Simulation summary

RPBE//r2SCAN+rVV10 gives the reaction O-ZnCl* + H → O-Zn* + HCl (ligand's removal by a hydrogen atom; following O-H* + ZnCl2 → O-ZnCl* + HCl; the grafted Zn is bonded to one O and one OH of the surface) on alpha-cristobalite SiO2 (101) surface, single silanol coverage 4.9 /nm² (periodic surface cell, 1.63 nm²) (remark: not checked against measurements) an activation barrier from the adsorbed state of 0.24 eV, an apparent barrier referenced to separated reactants of 0.26 eV, a reverse activation energy from the adsorbed products of 0.61 eV and a max(E_j − E_i) over all states i and later states j of the reaction path, including the desorbed state of 0.26 eV.